Calculated properties

Calculations on the (11-20) surface of RbKAg2Te2 (P-3m1) (7.1 Å film) with DFT-PBEsol yield a surface energy γ of 0.36 J m-2.